a collision-limit estimate on CCSD(T)//PBE0-D3(BJ) with Lindemann falloff predicts that the gas-phase reaction Al(CH3)Cl2 → Al(CH3)Cl + Cl (remark: not checked against measurements) has a log10 of an upper bound on the rate constant in s⁻¹ (300 °C, in 100 Pa of N2) of -27.8.
RPBE on rescaled r2SCAN geometries predicts that C migration by the interstitial mechanism in Pd (Fm-3m) (remark: the same calculation in r2SCAN missed its lab check on diffusivities; run without spin, though r2SCAN would give the crystal moments) has a migration barrier for diffusion in three dimensions (without zero-point energy) of 1.16 eV and a migration barrier for diffusion in three dimensions (with zero-point energy from r2SCAN) of 1.15 eV.
r²SCAN predicts that wurtzite BeO with Zn on 50% of the cation sites (stress-free, one quasi-random Be24Zn24O48 cell) (remark: not checked against measurements) has an electromechanical coupling kt² of 4.5 %.
LAK on r2SCAN geometries predicts that a Ga atom (bonded to 4 O; 2.92 Å from the defect) at interstitial H (charge -1; as H on metal; nearest metals In at 1.7 Å, Ga at 2.9 Å, In at 3.0 Å, In at 3.4 Å and In at 3.4 Å) in amorphous In-Ga-Zn oxide (In:Ga:Zn = 3:1:2) (remark: such values missed their lab check; a learned potential made the glass; usually not the lowest form at this charge; the sign means little, as η is near 1) has a quadrupole coupling C_Q of ⁷¹Ga of -9.6 MHz.
RPBE//rev-vdW-DF2 predicts that SiIN(CH3)2(ads) → SiN(CH3)2(ads) + I(ads) on Si-terminated NbSi2(10-12) has an activation barrier from the adsorbed reactant of 0.26 eV.
r2SCAN on HSE06 geometries predicts that the point defect Y_{Si} in β-Si3N4 (P6_3/m) (charge +1, spin 1, about Cs symmetry, nucleus: N with 3 Si at 1.73 to 1.75 Å, 2.59 Å from the atom with the most spin) (remark: in a test radical the isotropic part was over 25% off the all-electron value) has an isotropic ¹⁴N hyperfine coupling a of 6.92 MHz and an axial ¹⁴N hyperfine coupling b (A∥ = a + 2b) of 3.28 MHz.
PBEsol ΔSCF on r2SCAN+rVV10 geometries gives a C atom (bonded to 3 H and N; one of 2 alike) of intact adsorbed 1,3-dimethylimidazol-2-ylidene on amorphous SiO2 with 4.1 OH per nm² (coverage 0.69 per nm²) (remark: not checked against measurements; one small patch, and a learned potential made the glass; the surface is metastable, as it has a lower form; at best metastable, as a reacted form is lower) a core-level C 1s binding-energy shift (relative to C bonded to 3 H and N in gaseous IMe) of 0.42 eV.
LDA on r2SCAN+rVV10 geometries predicts that a shorted parallel-plate capacitor made of (0001)-oriented WZ ZnO and (111)-oriented, silicon-terminated CoSi2 electrodes (single-domain ferroelectric 8 cation planes thick, misfit taken up by straining fluorite-type CoSi2, abrupt interfaces) (remark: the same calculation in HSE06 missed its lab check; an electrode reconstructed; carriers spilled into the film in r2SCAN+rVV10, so barriers and fields reflect a pinned band edge, not the interface) has an electron barrier (interface that the polarization points away from) of -1.17 eV, an electron barrier (interface that the polarization points toward) of -0.35 eV, a hole barrier (interface that the polarization points away from) of 1.92 eV and a hole barrier (interface that the polarization points toward) of 1.10 eV.
transition-state theory on HSE06-D3(BJ)//r2SCAN+rVV10 with a ωB97M-V cluster correction gives the etch step (*Si)GeBr3 + HCl(g) → *SiH + GeBr3Cl(g) (HCl breaking the last Ge-Si back bond) on Si(111), with one H on each top Si atom (1.15 nm² cell) (remark: r2SCAN+rVV10 missed its lab check on barriers) a log10 of the rate of crossing the barrier in s⁻¹ (from the gas at 1 Torr, per free site, 25 °C) of -40.4, a log10 of the rate of crossing the barrier in s⁻¹ (from the gas at 1 Torr, per free site, 250 °C) of -21.8, a log10 of the rate of crossing the barrier in s⁻¹ (from the gas at 1 Torr, per free site, 600 °C) of -11.8, a log10 of the rate constant of crossing the barrier in s⁻¹ (from the adsorbed state, 25 °C) of -35.1 and a log10 of the rate constant of crossing the barrier in s⁻¹ (from the adsorbed state, 250 °C) of -15.1.
r2SCAN+rVV10 predicts that CF2 adsorbed on the bare (111) facet of Rh (1.01 intact molecules per nm²) (remark: this method missed its lab check) has an adsorption energy (negative if bound) of -3.01 eV.
ωB97X-D3(BJ) gives the gas-phase reaction MoO2Br2 + SiF(OSiH3)3 → MoO(OSi(OSiH3)3)Br2F (second reactant: a molecular model of a fluoride; surface modeled: silica) (remark: the new group bends back onto the metal, which a surface may not allow) a Si-F distance (broken bond, in the product) of 3.22 Å, a Si-F Mayer bond order (broken bond, in the product) of 0.00, a Mo-F distance (new bond in the product) of 1.87 Å, a Mo-F Mayer bond order (new bond in the product) of 0.90, a Si-O distance (new bond in the product) of 1.66 Å and a Si-O Mayer bond order (new bond in the product) of 1.04.
r²SCAN predicts that wurtzite-type AlN with gadolinium substituted on 33.3% of the cation sites (film orientation (0001), biaxial strain 0%, one Al32Gd16N48 SQS, switching path: uniform, via layered hexagonal) (remark: the same calculation in r2SCAN+rVV10 missed its lab check; real films switch at far lower fields) has an intrinsic coercive field from the path's steepest slope (forward) of 33.7 MV/cm and an intrinsic coercive field from the path's steepest slope (backward) of 34.2 MV/cm.
r2SCAN with HSE06 band edges gives the point defect K_{Si} in 3C-SiC (remark: such peaks were too low in GaN) an emission peak if radiative (hole capture at charge 0) of 1.31 eV.
r2SCAN+rVV10 gives an S vacancy near the h-BN/monolayer MoS2 interface (1.5 Å into the monolayer MoS2 from interface 1, total charge 0, reaction: the S vacancy + H2 → 2 H on its cations) (remark: one path at one site in one model; may include a change elsewhere in the stack; not checked against measurements) an energy of the initial state relative to the neutral site alone and H2 in the gas of 0.29 eV and an energy of the final state relative to the neutral site alone and H2 in the gas of -0.29 eV.
HSE gives near-interface trivalent silicon (two N back bonds, one O back bond), Si4O5N2 on Si(001) (4.1 Å from interface 1 on the amorphous Si4O5N2 side) (remark: one site in one model) a net spin moment (charge state +1) of 0.00 μB, a length of the Si atom's shortest bond, to O (charge state +1) of 1.563 Å and an intrinsic atomic orbital (IAO) charge of the Si atom (charge state +1) of 1.68 e.
scalar-relativistic r2SCAN predicts that the K + Hg system (two neutral atoms in free space) (interaction energy as a fraction of the bare internuclear repulsion, lowest state identified) (remark: not checked against measurements) has a screening function (0.7 Å apart) of 0.0224, a screening function (0.8 Å apart) of 0.0154, a screening function (0.9 Å apart) of 0.0108, a screening function (1 Å apart) of 0.00772, a screening function (1.1 Å apart) of 0.00563 and a screening function (1.2 Å apart) of 0.00414.
r2SCAN + transition-state theory predicts that an interstitial H2 molecule in amorphous In-Ga-Zn oxide (In:Ga:Zn = 1:3:6) (mean over sites beside voids) (remark: a learned potential made the glass; not checked against measurements) has a log10 of the lowest-barrier hop's rate per second (charge 0, from H2 to one H on metal and a hydroxyl, at 100 °C) of 5.6, a log10 of the lowest-barrier hop's rate per second (charge 0, from H2 to one H on metal and a hydroxyl, at 250 °C) of 7.3 and a log10 of the lowest-barrier hop's rate per second (charge 0, from H2 to one H on metal and a hydroxyl, at 400 °C) of 8.2.
LAK on r2SCAN geometries predicts that an O atom (bonded to 1 In and 2 Zn; 2.83 Å from the defect) at interstitial H (charge -1; as H on metal; nearest metals Zn at 1.6 Å, Zn at 1.7 Å, In at 2.3 Å, Ga at 3.3 Å and Zn at 3.5 Å) in amorphous InGaZnO4 of low density (5.53 g/cm³) (remark: such values missed their lab check; a learned potential made the glass; usually not the lowest form at this charge) has a quadrupole coupling C_Q of ¹⁷O of 4.06 MHz.
r²SCAN predicts that the point defect Si_{Hf} in monoclinic HfO2 has a distance from the Si atom to its nearest neighbour, O (charge +1) of 1.65 Å, a displacement of the Si atom from the lattice site (charge +1) of 0.55 Å, a distance from the Si atom to its nearest neighbour, O (charge 0) of 1.64 Å, a displacement of the Si atom from the lattice site (charge 0) of 0.54 Å, a distance from the Si atom to its nearest neighbour, O (charge -1) of 1.66 Å and a displacement of the Si atom from the lattice site (charge -1) of 0.62 Å.
r²SCAN gives polar orthorhombic (Pca21) HfO2 with Sr on 3.12% of the cation sites and compensating vacancies on 1.56% of the O sites ((111) film, -3% biaxial strain, one Hf31SrO63 SQS) (remark: not checked against measurements) a mean static permittivity (at fixed strain) of 20.6, a static permittivity normal to the film (at fixed strain) of 23.1, a mean optical permittivity of 4.68, a static permittivity along the long axis a (at fixed strain) of 18.2, a static permittivity along b (at fixed strain) of 21.1 and a static permittivity along the polar axis c (at fixed strain) of 22.6.
GGA-PBEsol gives Si randomly substituted for Hf in tetragonal Hf2Si (I4/mcm) (c = 6.2/100 per lattice site, or 9% relative to Hf sites only) a density of 11.1 g/cm³ and a volume change from the perfect crystal with as many sites (uncertain by 0.5 points or more) of -1.7 %.
r2SCAN+rVV10 gives SiMe4 adsorbed on bare α-Al2O3(0001) (0.73 intact molecules per nm²) a deformation energy of the surface of 0.17 eV, a deformation energy of the adsorbate of 0.11 eV, an interaction energy of the deformed adsorbate and surface of -1.08 eV and a nonlocal dispersion term of the adsorption energy of -0.31 eV.
harmonic transition-state theory on rev-vdW-DF2 gives MoO2(C2H5)F(a) → MoO2(C2H4)F(a) + H(a) on the Mo(110) facet (remark: this method missed its lab check on barriers) a log10 of the forward rate constant in s⁻¹ (200 °C) of 9.2, a log10 of the forward rate constant in s⁻¹ (300 °C) of 9.7, a log10 of the forward rate constant in s⁻¹ (400 °C) of 10.2 and a log10 of the backward rate constant in s⁻¹ (300 °C, per site at unit coverages) of 2.2.
r2SCAN+rVV10 gives coherently strained Fe on Ag(100) (remark: this method missed its lab check on wetting) an energy per atom to add monolayer 1 from the unstrained bulk metal (negative if it wets) of 1.35 eV, an energy per atom to add monolayer 2 from the unstrained bulk metal of -0.12 eV, an energy per atom to add monolayer 3 from the unstrained bulk metal of 0.02 eV, a change in surface energy from the first monolayer, against the bulk metal of 2.61 J/m², a binding energy per atom of the first monolayer against free atoms (positive if bound) of 3.53 eV and an energy per atom to bury the first monolayer under the substrate's top layer of -0.44 eV.
r2SCAN+rVV10 gives the reaction [C4H10O3P]* + HfCl4 → Cl* + [C4H10O3P]HfCl3* at a full inhibitor layer of butylphosphonic acid (bound by BuPO3H2 → PC4H10O3* + ½ H2; 5.4 per nm²) on clean copper (111) surface (1.48 nm² periodic slab model) (remark: not checked against measurements; includes a rearrangement of the surface) a reaction energy (from the separated reactants to the adsorbed products) of -0.11 eV.
r2SCAN-D4//PBE0-D3(BJ) predicts that the gas-phase reaction ReCl(CO)5 → Re(CO)5 + Cl has a bond dissociation enthalpy at 298 K of 342.1 kJ/mol.
rev-vdW-DF2//r2SCAN+rVV10 gives SiH3(NiPr2) adsorbed on a bare Si0.5Ge0.5(100) slab, p(2×2), dimers buckled (0.82 intact molecules per nm²) (remark: the same calculation in r2SCAN+rVV10 missed its lab check; one random arrangement of the alloy) an adsorption energy (negative if bound) of -0.96 eV.
ωB97M-V//ωB97X-D3(BJ) predicts that gaseous Zr(SMe)3 (name: tris(methanethiolato)zirconium) (remark: not checked against measurements) has an adiabatic electron affinity of 0.99 eV.
HSE gives a substitutional fluorine impurity (F_O) in amorphous In-Ga-Zn-O of composition In:Ga:Zn = 1:2:1 (O site originally coordinated by two Ga at 1.85 and 1.86 Å and one In at 2.22 Å) (remark: a learned potential made the glass; not checked against measurements; one site in one model) a transition level below conduction band (+1/-1) of -0.56 eV.
optB88-vdW//rev-vdW-DF2 gives the elementary step CHCHCCHCH* + * → CHCHC* + C2H2* on Si-terminated NiSi2(111) (remark: not checked against measurements) a reaction energy (each species adsorbed separately) of 0.89 eV.
ωB97M-V/SMD//B3LYP-D4 predicts that the aqueous reaction Si(OH)3-N(SiH3)2 + HF + H3O⁺ (Si–N cleavage, silicon nitride cluster model) (microsolvated by 3 additional H2O, c(preassociated etchant) = 1 mol/L, associative path) (remark: this method missed its lab check) has an electronic energy of the reactant complex relative to the separated reactants of -46.5 kJ/mol, an electronic energy of the first transition state relative to the separated reactants (Si-F forms and 2 H transfers) of -14.0 kJ/mol, an electronic energy of the intermediate relative to the separated reactants (adduct) of -84.6 kJ/mol, an electronic energy of the second transition state relative to the separated reactants (Si-N breaks) of -67.0 kJ/mol and an electronic energy of the product complex relative to the separated reactants of -98.0 kJ/mol.
DFT-LDA predicts that the 8-formula-unit BaTiO3 perovskite supercell with 4 Zr substituted for Ti (one SQS supercell, zero stress, Cc symmetry, apc ≤ bpc ≤ cpc) (remark: the same calculation in r2SCAN+rVV10 missed its lab check; the cell is polar, so this may be a frozen ferroelectric's response) has a soft-mode frequency along a of 110 cm-1, a soft-mode frequency along b of 105 cm-1, a soft-mode frequency along c of 105 cm-1, a soft-mode share of the ionic permittivity along a of 0.46, a soft-mode share of the ionic permittivity along b of 0.26 and a soft-mode share of the ionic permittivity along c of 0.26.